gas-phase reaction CdMe2 → CdMe + Me by a collision-limit estimate on ωB97M-V//PBE0-D3(BJ) (remark: not checked against measurements; may be wrong, to judge by measurements) => log10 of an upper bound on the high-pressure rate constant in s⁻¹ (200 °C) -11.7, log10 of an upper bound on the high-pressure rate constant in s⁻¹ (300 °C) -6.5, log10 of an upper bound on the high-pressure rate constant in s⁻¹ (400 °C) -2.8
PtAl (P2₁3), freestanding 0.56-nm-thick (111)-oriented thin film, 8 atomic layers, unlike faces with the top one Pt-terminated and cut 0.87 Å above the next Al layer, 300 K, current along [1-21] by PBEsol + non-self-consistent spin-orbit coupling on rescaled r2SCAN geometries (remark: not checked against measurements) => ballistic conductance per width (Fermi level shifted by -0.2 eV) 2.91 G₀/nm, ballistic conductance per width (Fermi level shifted by -0.1 eV) 3.13 G₀/nm, ballistic conductance per width (Fermi level shifted by +0.1 eV) 2.20 G₀/nm, ballistic conductance per width (Fermi level shifted by +0.2 eV) 2.45 G₀/nm